Calculated properties

Calculations on SnGe3O8 [C2/m] with PBEsol yield a D_calc of 6.374 g/cm^3, an avg. NN distance r_NN of 1.907 angstrom, an a-axis length of 8.975 angstrom, a cell parameter along the b axis of 5.957 angstrom, a unit-cell edge length c of 4.528 angstrom and a β angle of the conventional unit cell of 90.80 degrees.
Calculations on orthorhombic HfSnGe₂O₈ [C222] with PBE yield a D_calc of 6.258 g/cm^3, an avg. NN distance r_NN of 1.947 angstrom, an a-axis length of 5.499 angstrom, a cell parameter along the b axis of 10.01 angstrom, a unit-cell edge length c of 5.500 angstrom and a mean nearest-neighbour (NN) distance of tin for a coordination number of 6 of 2.073 angstrom.
Experiment gives CsGeCl3 (hexagonal) a density of 3.15 g/cm³ (298 K). Calculations on monoclinic caesium germanium chloride [P2₁/m] with PBEsol yield a D_calc of 3.175 g/cm^3, an avg. NN distance r_NN of 2.561 angstrom, an a-axis length of 5.963 angstrom, a cell parameter along the b axis of 7.069 angstrom, a unit-cell edge length c of 8.066 angstrom and a β angle of the conventional unit cell of 106.4 degrees.
Calculations on tetragonal Al₅In₂GaAs₈ [I-4m2] with PBEsol yield a D_calc of 4.465 g/cm^3, an avg. NN distance r_NN of 2.483 angstrom, an a-axis length of 8.168 angstrom, a unit-cell edge length c of 11.53 angstrom, a mean nearest-neighbour (NN) distance of gallium for a coordination number of 4 of 2.469 angstrom and a mean nearest-neighbour (NN) distance of aluminum for a coordination number of 4 of 2.467 angstrom.
With r2SCAN, we obtain for triclinic Al₃InGa₂Sb₆ [P1] a D_calc of 4.889 g/cm^3, an avg. NN distance r_NN of 2.674 angstrom, an a-axis length of 7.599 angstrom, a cell parameter along the b axis of 7.600 angstrom, a unit-cell edge length c of 8.460 angstrom and a mean nearest-neighbour (NN) distance of indium for a coordination number of 4 of 2.810 angstrom.
With r2SCAN, we obtain for Hf3Zr3N6S2O [Cm] a D_calc of 7.979 g/cm^3, an avg. NN distance r_NN of 2.178 angstrom, an a-axis length of 14.03 angstrom, a cell parameter along the b axis of 3.428 angstrom, a unit-cell edge length c of 8.543 angstrom and a β angle of the conventional unit cell of 99.55 degrees.
Calculations on tetragonal ordered Sc₀.₅Al₀.₅N [P-4m2] with PBEsol yield a D_calc of 3.382 g/cm^3, an avg. NN distance r_NN of 1.966 angstrom, a mean nearest-neighbour (NN) distance of aluminum for a coordination number of 4 of 1.932 angstrom and a mean nearest-neighbour (NN) distance of scandium for a coordination number of 4 of 2.067 angstrom.
With PBE, we obtain for tetragonal ordered Si₀.₇₅Ge₀.₂₅ [P-4m2] a D_calc of 3.061 g/cm^3, an avg. NN distance r_NN of 2.390 angstrom, a mean nearest-neighbour (NN) distance of silicon for a coordination number of 4 of 2.393 angstrom and a mean nearest-neighbour (NN) distance of germanium for a coordination number of 4 of 2.420 angstrom.
Calculations on cubic ordered Al₀.₂₅In₀.₇₅ [Pm-3m] with r2SCAN yield a D_calc of 6.427 g/cm^3, an avg. NN distance r_NN of 3.237 angstrom, an a-axis length of 4.578 angstrom, a mean nearest-neighbour (NN) distance of aluminum for a coordination number of 12 of 3.237 angstrom and a mean nearest-neighbour (NN) distance of indium for a coordination number of 12 of 3.237 angstrom.
Calculations on Mg4In8Sb3As [Cm] with PBEsol yield a D_calc of 6.052 g/cm^3, an avg. NN distance r_NN of 2.891 angstrom, an a-axis length of 10.94 angstrom, a cell parameter along the b axis of 8.117 angstrom, a unit-cell edge length c of 9.535 angstrom and a β angle of the conventional unit cell of 109.4 degrees.
With PBE, we obtain for Ge3SnSi2N8 [P1] a D_calc of 5.170 g/cm^3, an avg. NN distance r_NN of 1.802 angstrom, an a-axis length of 5.929 angstrom, a cell parameter along the b axis of 5.947 angstrom, a unit-cell edge length c of 5.951 angstrom and a mean nearest-neighbour (NN) distance of silicon for a coordination number of 4 of 1.785 angstrom.
Calculations on triclinic Ga₅N₂SbAs₂ [P1] with PBEsol yield a D_calc of 5.933 g/cm^3, an avg. NN distance r_NN of 2.138 angstrom, an a-axis length of 5.262 angstrom, a cell parameter along the b axis of 6.362 angstrom, a unit-cell edge length c of 6.498 angstrom and a mean nearest-neighbour (NN) distance of arsenic for a coordination number of 4 of 2.456 angstrom.
Calculations on monoclinic GeCSi₆ [Pm] with PBEsol yield a D_calc of 3.016 g/cm^3, an avg. NN distance r_NN of 2.157 angstrom, an a-axis length of 6.370 angstrom, a cell parameter along the b axis of 3.650 angstrom, a unit-cell edge length c of 12.17 angstrom and a β angle of the conventional unit cell of 99.75 degrees.
Experiment gives ZrZn2 (Fd-3m) a density of 7.16 g/cm³ (cubic) and a = 7.39 Å (cubic). Calculations on C15 ZrZn2 [Fd-3m] with PBE yield a D_calc of 7.273 g/cm^3, an avg. NN distance r_NN of 2.767 angstrom, an a-axis length of 7.401 angstrom and a mean nearest-neighbour (NN) distance of zinc for a coordination number of 6 of 2.617 angstrom.
With LDA, we obtain for cubic ordered Sn₀.₁₂₅Si₀.₈₇₅C [F-43m] a D_calc of 3.968 g/cm^3, an avg. NN distance r_NN of 1.889 angstrom, an a-axis length of 8.831 angstrom and a mean nearest-neighbour (NN) distance of carbon for a coordination number of 4 of 1.913 angstrom.
With PBE, we obtain for rhombohedral InAlGa₂O₆ [R3] a D_calc of 5.981 g/cm^3, an avg. NN distance r_NN of 1.955 angstrom, an a-axis length of 5.127 angstrom, a unit-cell edge length c of 13.80 angstrom, a mean nearest-neighbour (NN) distance of aluminum for a coordination number of 6 of 1.949 angstrom and a mean nearest-neighbour (NN) distance of gallium for a coordination number of 6 of 2.048 angstrom.
Calculations on monoclinic SnGeSb₂Te₂Se₃ [Cm] with PBE yield a D_calc of 5.648 g/cm^3, an avg. NN distance r_NN of 2.734 angstrom, an a-axis length of 13.42 angstrom, a cell parameter along the b axis of 6.032 angstrom, a unit-cell edge length c of 9.463 angstrom and a β angle of the conventional unit cell of 134.6 degrees.
Calculations on orthorhombic Li₂Ag₂Sn₂SbAs₃ [Fmm2] with PBE yield a D_calc of 5.442 g/cm^3, an avg. NN distance r_NN of 2.681 angstrom, an a-axis length of 8.967 angstrom, a cell parameter along the b axis of 9.099 angstrom, a unit-cell edge length c of 12.17 angstrom and a mean nearest-neighbour (NN) distance of antimony for a coordination number of 6 of 2.868 angstrom.
Experiment gives VC (Fm-3m) a density of 5.77 g/cm³ (specific gravity). With PBEsol, we obtain for VC [Immm] a D_calc of 5.982 g/cm^3, an avg. NN distance r_NN of 2.059 angstrom and a mean nearest-neighbour (NN) distance of vanadium for a coordination number of 6 of 2.060 angstrom.
With PBEsol, we obtain for orthorhombic PbFe₂S₃ [Cmcm] a D_calc of 6.564 g/cm^3, an avg. NN distance r_NN of 2.309 angstrom, an a-axis length of 7.452 angstrom, a cell parameter along the b axis of 11.02 angstrom, a unit-cell edge length c of 5.114 angstrom and a mean nearest-neighbour (NN) distance of lead for a coordination number of 18 of 3.435 angstrom.
With PBEsol, we obtain for hexagonal Zr₆CoInSb [P-62m] a D_calc of 7.536 g/cm^3, an avg. NN distance r_NN of 2.789 angstrom, an a-axis length of 7.897 angstrom, a unit-cell edge length c of 6.877 angstrom and a mean nearest-neighbour (NN) distance of indium for a coordination number of 9 of 3.004 angstrom.
With PBEsol, we obtain for trigonal YInN₂ [P3m1] a D_calc of 5.848 g/cm^3, an avg. NN distance r_NN of 2.188 angstrom, an a-axis length of 3.690 angstrom, a unit-cell edge length c of 16.74 angstrom and a mean nearest-neighbour (NN) distance of indium for a coordination number of 4 of 2.192 angstrom.
Experimentally, Sn (body-centred tetragonal, I41/amd) has a density of 7.28 g/cm³. Calculations on bcc Sn [Im-3m] with r2SCAN (remark: doubtful) yield a D_calc of 7.334 g/cm^3.
Calculations on hexagonal V₆As₅P [P-62m] with PBEsol yield a D_calc of 6.811 g/cm^3, an avg. NN distance r_NN of 2.425 angstrom, an a-axis length of 5.560 angstrom, a unit-cell edge length c of 6.478 angstrom, a mean nearest-neighbour (NN) distance of phosphorus for a coordination number of 6 of 2.394 angstrom and a mean nearest-neighbour (NN) distance of arsenic for a coordination number of 6 of 2.476 angstrom.
Calculations on Ti2Cr6CN3 [C2] with PBEsol yield a D_calc of 6.314 g/cm^3, an avg. NN distance r_NN of 1.906 angstrom, an a-axis length of 5.564 angstrom, a cell parameter along the b axis of 7.844 angstrom, a unit-cell edge length c of 5.569 angstrom and a β angle of the conventional unit cell of 92.07 degrees.
Calculations on monoclinic KRbTa₂O₆ [C2/m] with PBEsol yield a D_calc of 6.018 g/cm^3, an avg. NN distance r_NN of 2.074 angstrom, an a-axis length of 9.637 angstrom, a cell parameter along the b axis of 8.456 angstrom, a unit-cell edge length c of 7.927 angstrom and a β angle of the conventional unit cell of 95.66 degrees.
Calculations on W2MoSi5Ge [C2] with LDA yield a D_calc of 9.383 g/cm^3, an avg. NN distance r_NN of 2.546 angstrom, an a-axis length of 4.585 angstrom, a cell parameter along the b axis of 7.934 angstrom, a unit-cell edge length c of 6.585 angstrom and a β angle of the conventional unit cell of 90.26 degrees.
Calculations on monoclinic Ga₆As₂SbP₃ [Cm] with PBEsol yield a D_calc of 4.878 g/cm^3, an avg. NN distance r_NN of 2.392 angstrom, an a-axis length of 20.59 angstrom, a cell parameter along the b axis of 3.964 angstrom, a unit-cell edge length c of 6.531 angstrom and a β angle of the conventional unit cell of 90.03 degrees.
In experiments on Al2O3 (R-3c), the density is 3.9 g/cm³ (corundum, sapphire) and a = 4.759, c = 12.91 Å. With PBE, we obtain for alpha-Al2O3 [R-3c] a D_calc of 3.868 g/cm^3, an avg. NN distance r_NN of 1.874 angstrom, an a-axis length of 4.808 angstrom, a unit-cell edge length c of 13.12 angstrom and a mean nearest-neighbour (NN) distance of aluminum for a coordination number of 6 of 1.932 angstrom.
Calculations on monoclinic Ba₂SO₅ [C2/m] with PBE yield a D_calc of 4.294 g/cm^3, an avg. NN distance r_NN of 1.859 angstrom, an a-axis length of 14.56 angstrom, a cell parameter along the b axis of 5.945 angstrom, a unit-cell edge length c of 7.648 angstrom and a β angle of the conventional unit cell of 115.4 degrees.
Calculations on cubic Sr₂HfTiO₆ [Fm-3m] with PBE yield a D_calc of 6.232 g/cm^3, an avg. NN distance r_NN of 2.160 angstrom, an a-axis length of 8.094 angstrom, a mean nearest-neighbour (NN) distance of titanium for a coordination number of 6 of 1.971 angstrom and a mean nearest-neighbour (NN) distance of hafnium for a coordination number of 6 of 2.076 angstrom.
Calculations on orthorhombic Y₂FeCo₃B₄ [C222] with PBEsol yield a D_calc of 6.521 g/cm^3, an avg. NN distance r_NN of 2.152 angstrom, an a-axis length of 5.016 angstrom, a cell parameter along the b axis of 9.183 angstrom, a unit-cell edge length c of 5.017 angstrom and a mean nearest-neighbour (NN) distance of cobalt for a coordination number of 4 of 1.984 angstrom.